Relaxed structures from a DFT study of S at the coincidence interface of Ru(0001) with Ti(0001)

They can include metastable forms and reference structures, such as a clean host or a free molecule. Learned potentials proposed many of the starting structures, and made any amorphous part.

A slab (Ru96STi52, net moment 12.8 μB), relaxed in r2SCAN with the first 29 atoms held:
149
Lattice="10.8168 0 0 -5.4084 9.3676 0 0 0 32.56" pbc="T T F"
Ti 4.628 0.299 13.322
Ti 7.493 0.902 13.322
Ti -0.381 1.521 13.312
Ti 2.62 2.539 13.312
Ti 5.489 3.175 13.334
Ti 8.312 3.745 13.309
Ti 0.238 4.629 13.312
Ti 3.227 5.357 13.309
Ti 6.235 6.019 13.253
Ti -1.747 6.795 13.334
Ti 1.174 7.487 13.322
Ti 4.145 8.086 13.334
Ti -3.652 8.955 13.309
Ru 4.827 2.066 15.428
Ru 7.557 2.175 15.438
Ru 6.242 4.485 15.444
Ru -3.258 6.792 15.444
Ru -0.456 6.776 15.428
Ru 2.244 6.795 15.438
Ru 4.903 6.78 15.444
Ru -1.915 9.086 15.438
Ru 3.516 9.214 15.428
Ru 2.104 2.04 15.521
Ru -0.555 2.217 15.521
Ru 0.929 4.432 15.521
Ru 3.573 4.399 15.46
Ru -1.849 4.524 15.46
Ru -4.655 9.133 15.46
Ru 0.826 9.141 15.472
S 5.814 7.699 4.802
Ti -0.011 0.043 6.434
Ti 4.545 6.479 6.432
Ti -3.308 7.208 6.427
Ti 5.826 1.451 6.519
Ti 8.745 2.163 6.531
Ti 0.821 2.892 6.526
Ti 3.726 3.618 6.514
Ti 6.653 4.29 6.55
Ti -1.252 5.057 6.513
Ti 1.647 5.773 6.535
Ti -0.426 7.939 6.532
Ti 2.945 0.776 6.572
Ti 2.439 8.673 6.562
Ti 6.227 6.044 8.64
Ti 4.175 8.18 8.644
Ti -3.762 8.881 8.645
Ti 4.602 0.242 8.701
Ti 7.48 1.007 8.699
Ti -0.401 1.675 8.691
Ti 2.469 2.457 8.705
Ti 5.364 3.116 8.679
Ti 8.334 3.854 8.68
Ti 0.396 4.564 8.687
Ti 3.338 5.311 8.67
Ti -1.69 6.739 8.668
Ti 1.229 7.438 8.702
Ti 2.898 0.751 11.04
Ti 3.789 3.639 11.031
Ti 6.675 4.324 11.007
Ti -1.294 5.101 11.028
Ti 1.649 5.751 11.049
Ti 4.545 6.486 11.002
Ti -3.339 7.251 11.001
Ti 5.392 9.325 11.011
Ti 5.828 1.467 11.063
Ti 8.756 2.172 11.052
Ti 0.817 2.893 11.076
Ti -0.44 7.937 11.062
Ti 2.499 8.645 11.052
Ru 2.172 0.527 17.63
Ru 4.87 0.539 17.597
Ru 7.576 0.572 17.596
Ru 10.275 0.572 17.625
Ru 0.825 2.896 17.648
Ru 3.521 2.876 17.624
Ru 6.209 2.894 17.598
Ru 8.915 2.914 17.63
Ru -0.505 5.242 17.624
Ru 2.203 5.249 17.63
Ru 4.882 5.237 17.608
Ru 7.587 5.24 17.608
Ru -1.865 7.561 17.598
Ru 0.843 7.58 17.596
Ru 3.538 7.603 17.598
Ru 6.231 7.581 17.608
Ru -0.539 2.12 19.728
Ru 2.179 2.103 19.728
Ru 4.882 2.107 19.71
Ru 7.574 2.121 19.714
Ru -1.88 4.468 19.72
Ru 0.834 4.465 19.727
Ru 3.538 4.452 19.719
Ru 6.234 4.457 19.715
Ru -3.231 6.8 19.716
Ru -0.52 6.804 19.71
Ru 2.186 6.806 19.714
Ru 4.88 6.799 19.715
Ru -4.593 9.135 19.72
Ru -1.878 9.129 19.714
Ru 0.825 9.141 19.712
Ru 3.521 9.145 19.71
Ru 2.175 0.552 21.87
Ru 4.878 0.553 21.863
Ru 7.582 0.557 21.863
Ru 10.287 0.556 21.87
Ru 0.823 2.897 21.864
Ru 3.527 2.896 21.87
Ru 6.229 2.899 21.87
Ru 8.934 2.899 21.87
Ru -0.527 5.239 21.87
Ru 2.178 5.24 21.87
Ru 4.88 5.24 21.87
Ru 7.583 5.239 21.87
Ru -1.881 7.578 21.87
Ru 0.826 7.581 21.863
Ru 3.53 7.583 21.87
Ru 6.233 7.58 21.871
Ru -0.53 2.116 24.012
Ru 2.175 2.115 24.012
Ru 4.88 2.114 24.008
Ru 7.582 2.116 24.01
Ru -1.88 4.459 24.013
Ru 0.824 4.458 24.012
Ru 3.528 4.456 24.013
Ru 6.232 4.458 24.013
Ru -3.233 6.8 24.014
Ru -0.528 6.801 24.008
Ru 2.176 6.8 24.009
Ru 4.879 6.799 24.013
Ru -4.587 9.141 24.013
Ru -1.88 9.141 24.01
Ru 0.823 9.142 24.009
Ru 3.525 9.142 24.008
Ru 2.175 0.555 26.055
Ru 4.882 0.555 26.055
Ru 7.583 0.553 26.055
Ru 10.287 0.555 26.056
Ru 0.824 2.897 26.054
Ru 3.528 2.896 26.056
Ru 6.234 2.895 26.056
Ru 8.937 2.898 26.056
Ru -0.527 5.24 26.056
Ru 2.176 5.238 26.055
Ru 4.881 5.238 26.056
Ru 7.585 5.239 26.056
Ru -1.88 7.583 26.056
Ru 0.823 7.583 26.055
Ru 3.526 7.58 26.056
Ru 6.231 7.581 26.056
